Relaxed structures from a DFT study of P on Mg's site in Mg3CdTe4 (P-43m)

They can include metastable forms and reference structures, such as a clean host or a free molecule. Learned potentials proposed many of the starting structures, and made any amorphous part.

A periodic cell (Cd6Mg17PTe24, charge -2, net moment 1 μB), relaxed in DD-RSH-CAM:
48
Lattice="6.4584 -6.4584 6.4584 6.4584 -6.4584 -6.4584 6.4584 12.9167 0" pbc="T T T"
Cd 6.58 -6.337 -6.412
Te 11.268 -1.608 -4.852
Te 11.277 4.928 -4.855
Te 8.011 -4.68 -4.715
Mg 9.696 -6.385 -3.415
Mg 12.891 3.293 -3.282
Mg 9.805 6.739 -3.307
Mg 9.576 -0.042 -3.238
P 4.409 -3.952 -2.537
Te 7.991 -1.745 -1.809
Te 8.083 4.915 -1.776
Te 8.248 -8.152 -1.743
Te 11.296 -4.802 -1.722
Te 14.571 -1.575 -1.725
Te 11.208 1.692 -1.743
Te 4.878 1.66 -1.611
Te 11.075 7.198 -0.796
Mg 3.434 -3.189 -0.252
Mg 9.654 -3.14 -0.162
Cd 6.636 -0.035 -0.102
Cd 12.849 0.044 -0.13
Mg 9.703 3.369 -0.098
Mg 9.81 -9.663 -0.001
Cd 12.857 -6.481 -0.036
Mg 16.142 -3.145 -0.011
Mg 3.18 3.163 0.035
Cd 6.521 6.459 0.019
Cd 6.983 -6.763 0.326
Te 4.898 -1.62 1.548
Te 14.477 1.672 1.486
Te 11.39 -8.156 1.641
Te 14.532 -4.782 1.571
Te 11.265 -1.607 1.553
Te 8.157 1.714 1.574
Te 8.114 8.228 1.565
Te 8.311 -4.76 1.72
Te 11.345 4.717 1.737
Mg 9.72 6.547 3.116
Mg 9.864 -6.534 3.228
Mg 6.489 -3.212 3.18
Mg 12.887 -3.202 3.187
Mg 9.706 0.04 3.183
Mg 6.466 3.257 3.166
Mg 12.984 3.147 3.308
Te 8.079 -8.028 4.799
Te 4.873 -4.822 4.766
Te 8.136 -1.618 4.782
Te 11.268 1.627 4.869

A periodic cell (Cd6Mg17PTe24, charge -3), relaxed in DD-RSH-CAM with forces of up to 0.15 eV/Å left:
48
Lattice="6.4584 -6.4584 6.4584 6.4584 -6.4584 -6.4584 6.4584 12.9167 0" pbc="T T T"
Cd 6.632 -6.494 -6.317
Te 11.082 -1.589 -4.802
Te 11.36 4.789 -4.722
Te 8.071 -4.978 -4.531
Mg 8.393 -0.835 -4.052
Mg 12.844 -3.086 -3.286
Mg 9.729 -6.616 -3.197
Mg 6.363 3.283 -3.117
Mg 9.778 6.423 -3.068
Mg 12.96 3.179 -3.045
Te 11.199 -4.691 -1.737
Te 14.606 -1.614 -1.655
Te 11.191 1.577 -1.713
Te 1.771 -1.696 -1.556
Te 4.953 -4.943 -1.546
Te 7.891 -1.767 -1.539
Te 4.722 1.752 -1.464
Te 8.059 4.832 -1.535
Te 8.272 -8.246 -1.447
Cd 13.044 -6.143 -0.309
Cd 12.94 0.13 -0.114
Mg 9.65 -3.113 0.005
Cd 6.473 0.033 -0.011
Mg 9.788 3.217 -0.03
Mg 9.837 9.533 0.033
Mg 16.197 -3.159 0.062
Cd 6.389 6.436 0.121
Cd 12.988 6.371 0.074
Mg 9.951 -9.726 0.25
Mg 2.766 3.265 0.185
P 13.164 -8.361 0.768
Te 11.396 -1.576 1.557
Te 8.08 1.768 1.634
Te 8.234 -4.889 1.686
Te 14.51 -4.598 1.671
Te 4.915 -1.724 1.69
Te 14.633 1.527 1.692
Te 8.118 8.068 1.726
Te 11.357 4.724 1.752
Te 11.28 -8.67 2.403
Mg 9.878 0.187 3.046
Mg 9.862 -6.473 3.309
Mg 6.63 -3.222 3.281
Mg 13.085 3.189 3.292
Mg 9.807 6.477 3.278
Te 8.406 -1.525 4.519
Te 4.983 -4.85 4.901
Te 11.347 1.7 4.875

A periodic cell (Cd6Mg17PTe24, atomic moments summing to 0.5 μB), relaxed in r2SCAN+rVV10:
48
Lattice="6.4584 -6.4584 6.4584 6.4584 -6.4584 -6.4584 6.4584 12.9167 0" pbc="T T T"
Te 8.114 -4.873 -4.868
Te 11.278 -1.628 -4.809
Te 8.094 1.637 -4.806
Te 11.253 4.817 -4.778
P 6.803 -2.889 -3.547
Mg 9.667 -6.481 -3.168
Mg 12.922 -3.205 -3.213
Mg 9.703 0.017 -3.215
Mg 12.936 3.234 -3.218
Mg 6.475 3.252 -3.216
Mg 9.734 6.512 -3.149
Te 4.912 -4.729 -1.704
Te 11.267 -4.8 -1.639
Te 8.124 -1.571 -1.552
Te 14.562 -1.624 -1.614
Te 4.841 1.643 -1.626
Te 11.301 1.645 -1.615
Te 17.738 1.632 -1.623
Te 8.104 4.834 -1.612
Te 14.536 4.817 -1.584
Te 8.097 11.262 -1.595
Cd 12.932 -6.419 -0.015
Mg 16.149 -3.229 0.015
Cd 19.311 -0.056 0.005
Cd 12.922 0.004 0.019
Mg 3.244 3.243 0.003
Mg 9.693 3.233 0.01
Mg 16.121 3.183 0.018
Cd 6.461 6.463 0.013
Cd 12.839 6.505 -0.028
Mg 9.735 9.627 -0.021
Mg 9.673 -3.27 0.05
Cd 6.403 0.014 0.081
Te 11.263 -8.053 1.598
Te 11.279 -1.642 1.641
Te 11.281 4.822 1.65
Te 8.099 8.094 1.642
Te 8.085 -4.861 1.669
Te 4.79 -1.653 1.678
Te 8.096 1.646 1.659
Te 14.552 1.613 1.668
Mg 6.469 -3.231 3.246
Mg 9.7 0.003 3.237
Mg 12.928 3.236 3.236
Mg 9.685 6.46 3.229
Mg 9.678 -6.464 3.292
Te 8.099 -1.626 4.835
Te 11.287 1.642 4.837

A periodic cell (Cd6Mg17PTe24, atomic moments summing to 0.5 μB), relaxed in r2SCAN+rVV10:
48
Lattice="6.4584 -6.4584 6.4584 6.4584 -6.4584 -6.4584 6.4584 12.9167 0" pbc="T T T"
Te 8.107 -4.848 -4.875
Te 11.277 -1.584 -4.811
Te 8.12 1.661 -4.795
Te 11.279 4.845 -4.826
P 6.104 -3.549 -3.569
Mg 9.701 -6.44 -3.193
Mg 9.646 -0.025 -3.16
Mg 12.9 3.232 -3.24
Mg 9.663 6.457 -3.236
Te 8 -1.707 -1.731
Te 11.267 -4.773 -1.628
Te 14.548 -1.622 -1.642
Te 11.28 1.648 -1.63
Te 4.834 1.663 -1.587
Te 8.082 4.83 -1.626
Te 14.538 4.831 -1.649
Te 11.25 8.045 -1.58
Cd 6.526 -6.45 0.05
Cd 12.966 -6.372 -0.027
Mg 3.237 -3.172 0.021
Mg 16.145 -3.214 -0.004
Mg 9.64 -3.134 -0.046
Cd 6.543 -0.024 -0.046
Cd 12.915 0.011 -0.003
Mg 9.694 3.247 -0.003
Mg 16.134 3.237 -0.013
Mg 3.239 3.301 0.002
Cd 6.462 6.485 0.002
Te 11.254 -8.01 1.565
Te 8.129 -4.778 1.649
Te 4.831 -1.578 1.632
Te 11.284 -1.618 1.631
Te 8.098 1.662 1.633
Te 14.555 1.651 1.629
Te 11.283 4.848 1.636
Te 8.103 8.123 1.626
Mg 6.445 -3.2 3.214
Mg 12.902 -3.22 3.234
Mg 9.693 0.022 3.213
Mg 12.913 3.235 3.217
Mg 6.448 3.252 3.209
Mg 9.676 6.475 3.226
Mg 9.71 -6.405 3.27
Te 8.109 -8.092 4.794
Te 4.819 -4.804 4.814
Te 8.088 -1.606 4.814
Te 11.282 1.65 4.821
Cd 12.899 6.445 6.416

A periodic cell (Cd6Mg17PTe24, charge -2, atomic moments summing to 0.5 μB), relaxed in r2SCAN+rVV10:
48
Lattice="6.4584 -6.4584 6.4584 6.4584 -6.4584 -6.4584 6.4584 12.9167 0" pbc="T T T"
Cd 6.603 -6.353 -6.295
Te 11.272 -1.598 -4.866
Te 11.319 4.877 -4.757
Te 8.259 1.694 -4.749
Te 8.017 -4.683 -4.604
Mg 9.632 -6.45 -3.217
Mg 6.432 3.159 -3.208
Mg 12.932 3.245 -3.187
Mg 9.65 -0.137 -3.094
Mg 9.742 6.517 -3.113
Te 11.346 -4.697 -1.762
Te 7.997 -1.825 -1.725
Te 4.936 -4.816 -1.616
Te 14.595 -1.64 -1.633
Te 4.862 1.529 -1.595
Te 11.28 1.605 -1.625
Te 14.605 4.709 -1.555
Te 8.092 4.78 -1.625
Te 11.322 -11.275 -1.515
Te 8.028 11.242 -1.488
Cd 13.426 -6.122 -0.365
Cd 6.516 -6.455 -0.009
Mg 3.319 -3.299 -0.007
Mg 9.587 -3.299 -0.009
Mg 16.241 -3.155 0.042
Cd 6.578 -0.15 -0.041
Cd 12.898 -0.05 0
Mg 9.719 3.227 0.032
Cd 6.502 6.475 -0.004
Mg 3.233 3.052 0.112
Mg 9.851 -9.715 0.296
Te 11.137 -7.23 0.812
Te 11.293 -1.732 1.598
Te 8.127 1.602 1.634
Te 4.834 -1.632 1.679
Te 14.481 1.537 1.681
Te 11.3 4.825 1.673
Te 8.111 8.085 1.678
Te 8.114 -4.911 1.783
P 10.892 -9.009 2.563
Mg 6.511 3.317 3.126
Mg 9.776 -0.031 3.17
Mg 9.842 -6.758 3.308
Mg 6.442 -3.254 3.254
Mg 12.943 3.235 3.261
Mg 9.755 6.495 3.289
Te 8.274 -1.731 4.759
Te 11.279 1.629 4.835
